the CH$_3$C(C)NCCH* fragmentation step giving CH$_3$C(C)NC* + CH* on a CoSi(100) slab with an Co/Si mixed termination was studied in r2SCAN+rVV10//rev-vdW-DF2 (remark: the same calculation in rev-vdW-DF2 missed its lab check; the slab's lower magnetic state isn't used), where its transition-state energy relative to the adsorbed reactant equals 1.30 eV. An O atom (bonded to 1 In and 3 Zn; 2.55 Å from the defect) at an O vacancy holding two H (charge +2; as one H on metal and a hydroxyl; the missing O was bonded to 2 In and 2 Zn; nearest metals Zn at 1.9 Å, In at 2.0 Å, In at 2.3 Å, Zn at 3.0 Å and Zn at 3.5 Å) in amorphous ternary oxide containing indium and zinc in a mole ratio of 1 to 2 was studied in LAK on r2SCAN geometries (remark: such values missed their lab check; a learned potential made the glass; the sign means little, as η is near 1), where its ¹⁷O quadrupolar coupling constant C_Q equals -2.05 MHz. Within LAK on r2SCAN geometries, a Ga atom (bonded to 4 O; 3.16 Å from the defect) at an O vacancy holding one H (charge +1; as H on metal; the missing O was bonded to 2 In and 1 Ga; nearest metals Ga at 1.9 Å, In at 2.3 Å, In at 2.6 Å, Zn at 2.8 Å and In at 3.1 Å) in a-InGaZnO$_4$ (cooling rate 270 K/ps) (remark: such values missed their lab check; a learned potential made the glass) is found to have a C_Q(⁷¹Ga) of 17.2 MHz. A Cl atom (bonded to Ta; one of 5 alike) of intact adsorbed TaCl5 on silicon (100) surface (2×1) whose dimers each carry one hydrogen atom and one OH group, with all the groups on the same side of the row (adsorbed at an areal density of 0.85/nm²) was studied in r2SCAN ΔSCF on r2SCAN+rVV10 geometries (remark: its lab check passed, but had no case like this), where its Cl 2p3/2 binding energy (referenced to the vacuum level of the adsorbate-free surface, calibrated to one measured line) equals 203.44 eV. A Ga atom (in C2H6Ga; bonded to 2 C, and to N of the surface) of the adsorbed product of the step N-H* + GaMe3 → N-GaMe2* + CH4 on β-Si3N4(0001) with 6.0 NH2 and 6.0 NH per nm² (coverage 0.67 per nm²) was studied in HSE06 ΔSCF on r2SCAN+rVV10 geometries (remark: not checked against measurements; the product may have lower forms), where its Ga 2p3/2 CLS (ref. Ga bound to 3 C in GaMe3 gas) equals -1.49 eV. cyclo[CH(CH$_2$CH$_3$)CH$_2$CH$_2$CH$_2$CH$_2$] adsorbed on the Ni-terminated (100) surface of δ-Ni$_2$Si (lattice axes b < a < c) was studied in optB88-vdW//rev-vdW-DF2 (remark: the same calculation in rev-vdW-DF2 missed its lab check on binding energies), where its Gibbs free energy change on adsorption (harmonic) at 200 °C and 10 Pa equals 0.25 eV, its Gibbs free energy change on adsorption (harmonic) at 300 °C and 10 Pa equals 0.51 eV and its Gibbs free energy change on adsorption (harmonic) at 400 °C and 10 Pa equals 0.77 eV. Within CCSD(T)//ωB97X-D3(BJ), the gas-phase bond fission of PBr$_3$ yielding PBr$_2$ + Br (remark: not checked against measurements) is found to have a dissociation energy at 0 K of 2.51 eV. Within ωB97X-D3(BJ), the product complex of the gas-phase reaction Al(CH3CH(CH3)O)(CH3)2 + SiF(OSiH3)3 → Al(CH3)2F + Si(OSiH3)3(OCH(CH3)2) (singlet; second reactant: a molecular model of a fluoride; surface modeled: silica) is found to have a S − S(separated reactants) at 298 K and 1 bar of -241.2 J/(mol K) and a Hirshfeld partial charge summed over the first reactant's atoms of 0.12 e. Within dielectric-dependent range-separated hybrid r2SCAN, H adsorbed on free-standing single-layer 2H-WSe$_2$ (remark: the same atoms are lower as another defect; such values missed their lab check) is found to have a (+1/0) level relative to the valence band maximum of 1.15 eV, a (+1/0) level's depth below the conduction band minimum of 1.43 eV, an ε(+1/0) vs. vacuum of -4.62 eV, a (0/−1) level relative to the valence band maximum of 1.98 eV, a (0/−1) level's depth below the conduction band minimum of 0.60 eV and an ε(0/-1) vs. vacuum of -3.79 eV. Within PBEsol + transition-state theory with r2SCAN vibrations, the Al$_{i}$ defect in cubic Al$_3$Li [Pm$\bar{3}$m] (remark: the same calculation in r2SCAN missed its lab check on diffusion in compounds; its lowest form is Al on Li's site plus Li interstitial; the barrier is too low for transition-state theory; an unusually small prefactor, for which the harmonic approximation is untested) is found to have a lg D of the migrating defect, D in cm² s⁻¹, 300 °C of -4.2. the SiH$_2$ adsorbate on the Ni/Si-terminated NiSi(111) facet was studied in optB88-vdW//rev-vdW-DF2 (remark: the same calculation in rev-vdW-DF2 missed its lab check), where its formation energy referenced to gas-phase SiH$_4$ and H$_2$ equals -0.67 eV. Pca2₁ Hf$_{0.5}$Zr$_{0.5}$O$_2$ with 6.25% Gd on cation sites, compensated by vacancies on 1.56% of O sites ((001) film, ε$_{xx}$ = ε$_{yy}$ = -1%, single SQS cell (Hf$_{15}$Zr$_{15}$Gd$_2$O$_{63}$), lowest unconstrained switching pathway found, 32 f.u. switched) was studied in DFT (PBEsol) (remark: not checked against measurements), where its polarization reversal barrier equals 29.5 meV per formula unit. Within r2SCAN on r2SCAN+rVV10 geometries, an N atom (in C12H33HfN4; bonded to H, 2 C and Hf; donating an H bond to O) of reacted Hf(NEtMe)4 (turned into C12H33HfN4 (with H from the slab, on O and Zr)) on ($\bar{1}$11)-oriented monoclinic ZrO$_2$ after surface hydroxylation (4.5 × 10¹⁴ OH/cm² in bridging sites) (adsorbed at an areal density of 0.75/nm²) (remark: other products may be lower) is found to have a Bader charge on N in the ground state of -1.22 e, an atoms-in-molecules (AIM) charge on N with the core vacancy present and its charge counted of -1.22 e and a number of electrons gained by the adsorbate on core-hole formation from Bader analysis, which overestimates the charge transfer of 0.14. Within HSE06 on r2SCAN geometries, an In atom (bonded to 5 O at 2.08 to 2.18 Å) in amorphous In-Ga-Zn-O (In:Ga:Zn = 4:1:1) (defect-free, melt-quenched sample 1) (remark: such values missed their lab check, which had only other elements; a learned potential made the glass; the sign means little, as η is near 1) is found to have a ¹¹⁵In nuclear quadrupole coupling constant (C_Q) of 183 MHz. the reaction of adsorbed Cp with adsorbed atomic O to form adsorbed cyclo[CCHCHCHCH] and adsorbed OH on Rh(211) was studied in RPBE//rev-vdW-DF2 (remark: not checked against measurements), where its energy of reaction with all species adsorbed separately equals 0.39 eV. Within r2SCAN ΔSCF on r2SCAN+rVV10 geometries, a Cl atom (in Cl2MoO; bonded to Mo, and to Co of the surface) of reacted MoOCl4 (split into Cl2MoO (on Co) and 2 × Cl (on Co)) on bare Co(0001) (coverage 1.19 per nm²) (remark: not checked against measurements; other products may be lower) is found to have a Cl 2p3/2 binding energy shift relative to Cl bonded to Mo in gas-phase MoOCl$_4$ (work function of the adsorbate-free surface added) of -2.09 eV, a Cl 2p3/2 BE shift, initial-state part (adsorbate-free surface WF added, reference: Cl bonded to Mo in gas-phase MoOCl$_4$) of 0.26 eV and a core-hole screening part of the Cl 2p3/2 CLS relative to Cl bonded to Mo in an isolated MoOCl$_4$ molecule, with the pre-adsorption surface work function added to the binding energy of -2.35 eV. an adlayer of iPr-amd on Al/Co-terminated CoAl(110) (1.6 nm² cell, iPr-amd: N,N'-diisopropylacetamidinate) was studied in r2SCAN+rVV10//rev-vdW-DF2 (remark: not checked against measurements; a forced packing, past saturation; the slab's lower magnetic state isn't used), where its E$_f$/adsorbate (mean) at 2.5 per nm², gas references CH$_4$, NH$_3$ and H$_2$ equals 7.17 eV. La5Ru2 [C2/c] (r2SCAN structure, axes b < c < a) was studied in PBEsol + Boltzmann transport with a constant mean free path (remark: not checked against measurements), where its [ρ(B) − ρ(0)]/ρ(0) (orbital, B ⊥ J, mean of three axes, Bλ = 100 T nm) equals 6.4 %, its [ρ(B) − ρ(0)]/ρ(0) (orbital, B ⊥ J, mean of three axes, Bλ = 1000 T nm) equals 120 %, its longitudinal orbital magnetoresistance Δρ/ρ at Bℓ = 100 T nm, averaged over three axes equals 3.4 % and its longitudinal orbital magnetoresistance Δρ/ρ at Bℓ = 1000 T nm, averaged over three axes equals 46 %. The Zr$_{Si}$–V$_{O}$ center in quartz (silica) [P3$_2$21] (net charge 0 e) was studied in DFT (r2SCAN) (remark: such values missed their lab check), where its O 1s BE shift vs. defect-free bulk in the initial-state approximation (single atom 3.3 Å from the defect centre, higher-valued of 2 environments at this distance) equals 0.32 eV, its O 1s binding energy shift relative to defect-free bulk in the initial-state approximation (single atom 3.4 Å from the defect centre) equals 0.25 eV, its O 1s binding energy shift relative to defect-free bulk in the initial-state approximation (single atom 3.5 Å from the defect centre) equals -0.03 eV, its O 1s binding energy shift relative to defect-free bulk in the initial-state approximation (single atom 3.6 Å from the defect centre) equals 0.12 eV and its O 1s binding energy shift relative to defect-free bulk in the initial-state approximation (single atom 3.9 Å from the defect centre) equals 0.01 eV. Within harmonic transition-state theory on RPBE//rev-vdW-DF2, the dissociation of Ir(hfac)(CO)$_2$* into Ir(CO)$_2$* and hfac* on Ir(111) (hfac: hexafluoroacetylacetonate) (remark: DFT didn't follow the whole path) is found to have a log10 of the forward rate coefficient in s⁻¹ at 200 °C of 3.9, a log10 of the forward rate coefficient in s⁻¹ at 300 °C of 5.5, a log10 of the forward rate coefficient in s⁻¹ at 400 °C of 6.7, a log10(k$_{rev}$/s⁻¹) at 300 °C, per site at unit coverages of 3.7 and a log10 of the reactive sticking coefficient at 300 °C of -13.5. Within HSE06 ΔSCF on r2SCAN+rVV10 geometries, a surface O atom (bonded to H and 3 La; donating an H bond to O; 0.4 Å above the adsorbate-free surface's top heavy atom) beside reacted MeOH (split into CH3O (on La) and H (on La and O)) on bare hexagonal La2O3(0001) (coverage 0.83 per nm²) (remark: its lab check passed, but had no case like this; other products may be lower; a little less sure, as it converged slowly) is found to have an O 1s binding energy (referenced to the vacuum level of the adsorbate-free surface, calibrated to one measured line) of 535.30 eV. Tris(dimethylamino)silane adsorbed on a full inhibitor layer of aniline (bound by aniline → C6H6N* + ½ H2; 1.9 per nm²), less one molecule per cell, on bare Ru(0001) (1.57 nm² cell) was studied in r2SCAN+rVV10, where its nearest-neighbor distance from the molecule's H to surface Ru equals 1.79 angstrom, its vertical position of the precursor's Si atom relative to the topmost non-hydrogen atom of the unperturbed layer, positive above equals 1.2 angstrom and its Q$_{Bader}$(adsorbate) equals 0.07 e. tetragonal TlCu$_6$S$_4$ [I4/mmm] (at the r2SCAN equilibrium geometry) was studied in DFT (r2SCAN), where its (ρ₀λ)_a, constant mean free path equals 26.4 ×10⁻¹⁶ Ω m², its ρλ along the c axis at constant λ equals 137 ×10⁻¹⁶ Ω m² and its resistivity times electron mean free path (same λ for all states, from the directional mean of the conductivity) equals 36.1 ×10⁻¹⁶ Ω m². An ordered alloy with Y on 1 of 8 Ga sites in GaAs [F-43m] (neutral Ga7YAs8 cell of symmetry F-43m, in tension along [111], other stresses relaxed) was studied in DFT (r2SCAN), where its deformation energy ΔE at 1% strain in tension equals 0.7 meV atom⁻¹, its deformation energy ΔE at 2.5% strain in tension equals 4.1 meV atom⁻¹, its deformation energy ΔE at 5% strain in tension equals 16.5 meV atom⁻¹, its deformation energy ΔE at 7.5% strain in tension equals 36.4 meV atom⁻¹, its deformation energy ΔE at 10% strain in tension equals 62.3 meV atom⁻¹ and its deformation energy ΔE at 12.5% strain in tension equals 91.6 meV atom⁻¹.